Calculated properties

* ScI3, Y substituting for Sc in a sheet, 1 in 8: N12-SX EA 3.5 eV
* GaAl4Sb5 [I-4m2], (100) surface, 4.4 Å film: HSE06 EA 3.5 eV
* trigonal Sn₂GeSe₃ [P3m1, No. 156], (112̄0)-oriented surface, film 4.1 angstroms in thickness: HSE06 EA 3.5 eV
* KNa₂P, (110) thin film, ~8 Å thick, indexed on the ordered crystal's axes, outermost Na replaced by Li: HSE12 EA 2.5 eV
* RbTlAu2I4 [I222], (010) surface, 12.8 Å film: SCAN+rVV10 EA 3.2 eV
* monoclinic ordered In₀.₅Ga₀.₅AlO₃ [C2/c, No. 15], (001)-oriented surface, film 5.2 angstroms in thickness: r2SCAN EA 5.0 eV
* orthorhombic Lu₂S₂Te [Immm, No. 71], (010)-oriented surface, film 13.1 angstroms in thickness: HSE06 EA 3.2 eV
* monoclinic La₃CuO₆ [P2/m, No. 10], (110)-oriented surface, film 9.5 angstroms in thickness: r2SCAN EA 4.3 eV